We ran DD-RSH-CAM on Ti6O9(BO3)N (space group P-6) and found that its theoretical VBM–CBM gap is 3.44 eV.
When cubic Sr3Cd3Sb4 (space group I-43d) is calculated with r2SCANh, the theoretical VBM–CBM gap is 1.14 eV.
We ran HSE on ZnBeO2 (space group Pna21) and found that its theoretical VBM–CBM gap is 4.79 eV.
We ran HSE on cubic BaAgTiTaO6 (space group F-43m) and found that its theoretical VBM–CBM gap is 3.11 eV.
When tetragonal YThBi3Te (space group P4/nmm) (without spin polarization) is calculated with r2SCAN+rVV10, the theoretical VBM–CBM gap is 0.00 eV.
We ran HSE on Zn2GaTaN4 (space group I-4) and found that its theoretical VBM–CBM gap is 3.65 eV.
We ran HSE on orthorhombic Ca2SnTeO7 (space group Imma) and found that its theoretical VBM–CBM gap is 4.03 eV.
We ran DD-RSH-CAM with spin-orbit coupling on chalcopyrite CuAlS2 (space group I-42d) and found that its theoretical VBM–CBM gap is 3.94 eV. Experimentally, CuAlS2 (I-42d) has a band gap of 3.5 eV (chalcopyrite, direct).
When CsPbF3 (space group R3c) is calculated with HSE, the theoretical VBM–CBM gap is 4.80 eV.
We ran r²SCAN on tetragonal Os5Al3 (space group P4/mmm) and found that its theoretical VBM–CBM gap is 0.00 eV.
We ran HSE on triclinic Bi2SbAsO8 (space group P-1) and found that its theoretical VBM–CBM gap is 4.13 eV.
When eta-MgZn2 (space group P63/mmc) is calculated with r²SCAN, the theoretical VBM–CBM gap is 0.00 eV. In experiments on it, the band gap is 0 eV (metallic, no gap).
When monoclinic MoO3 (space group P21) is calculated with HSE, the theoretical VBM–CBM gap is 2.82 eV. Experimentally, MoO3 (Pnma) has an optical gap of 3.05 eV (direct edge, optical spectra).
We ran HSE on monoclinic Ca2Ta2O7 (space group P21) and found that its theoretical VBM–CBM gap is 4.92 eV.
We ran GGA-PBEsol on hexagonal CaGa2 (space group P6/mmm) and found that its theoretical VBM–CBM gap is 0.00 eV.
When Ba6O5 (space group P4/mmm) is calculated with optB86b-vdW, the theoretical VBM–CBM gap is 0.00 eV.
When triclinic Ti6O11 (space group P1) is calculated with r2SCAN+U, the theoretical VBM–CBM gap is 0.62 eV.
When orthorhombic Cs2HfO3 (space group Cmcm) is calculated with r²SCAN, the theoretical VBM–CBM gap is 4.56 eV.
We ran HSE on tetragonal MgInSb (space group P4/nmm) and found that its theoretical VBM–CBM gap is 0.00 eV.
We ran HSE on orthorhombic RaSrCu4O8 (space group Cmmm) and found that its theoretical VBM–CBM gap is 2.64 eV.
When orthorhombic K2Cd3Te4 (space group Pnma) is calculated with HSE, the theoretical VBM–CBM gap is 2.36 eV. Measurements on K2Cd3Te4 (phase not stated) find a band gap of 2.26 eV.
When tetragonal CdAl2SiP4 (space group I-42m) is calculated with DD-r2SCANH with spin-orbit coupling, the theoretical VBM–CBM gap is 2.52 eV.
When LaCoN (space group P42/mmc) is calculated with r²SCAN, the theoretical VBM–CBM gap is 0.00 eV.
When monoclinic SiB2O5 (space group P21) is calculated with HSE, the theoretical VBM–CBM gap is 8.22 eV.